Calculated properties

r²SCAN+rVV10 predicts that a Mn monomer on Ru(0001) has a distance to the closest Ru atom at the transition state for the easiest surface hop of 2.48 Å, a height above the topmost atom of the clean surface at the saddle point of the lowest-barrier hop of 2.04 Å, a Bader partial charge at the lowest-barrier hop's transition state of 0.60 e and a magnitude of the adatom's Hirshfeld spin moment at the transition state of the lowest-barrier hop of 4.55 Bohr magnetons.